Computed values

Q: What does r²SCAN+rVV10 with HSE06 band edges give for Fm-3m MgO(100) on Fm-3m YN(100)?
A: The band offset VBM(MgO) − VBM(YN) is -2.70 eV and the band offset CBM(MgO) − CBM(YN) is 2.93 eV.

Task: estimate the r2SCAN result for the (120) surface of RbScSiO4 (I-4).
Answer: surface energy 1.04 J/m²

Q: What does r2SCAN give for Li3Zn2Be8B3O16 (Pc, #7)?
A: The modulus of rigidity (G) is 117 GPa and the E-modulus is 291 GPa.

Task: estimate the r2SCAN result for BaEuFe2O5 (barium europium iron oxide) (P4/mmm, #123).
Answer: maximum local magnetic moment 6.35 μ_B, Js 0.00 T, abs((N_↑ − N_↓)/(N_↑ + N_↓)) at EF 0.00 % and energy change from FM to the most stable non-FM ordering -169 meV per magnetic atom

Task: estimate the r²SCAN+rVV10 result for Ni(001)/In2O3(01−12) (corundum type).
Answer: equilibrium interfacial distance d0 1.64 Å

Q: What does r²SCAN+rVV10 with HSE06 band edges give for Pm-3m NbRh3(110) on F-43m ZnS(110) (remark: this method failed a lab check: a barrier's change between two metals on one substrate)?
A: The n-type barrier height is 1.70 eV and the p-type barrier height is 1.71 eV.

Task: estimate the r²SCAN+rVV10 with HSE06 band edges result for Pm-3m KMgF3(110) on I-42d AgAlS2(101).
Answer: band offset VBM(KMgF3) − VBM(AgAlS2) -5.07 eV and band offset CBM(KMgF3) − CBM(AgAlS2) 1.54 eV

Q: What does r²SCAN+rVV10 give for YSc2Te3 (yttrium scandium telluride) (P63/mmc, #194)?
A: The first-step mass gain due to Mg uptake is 13.0 %.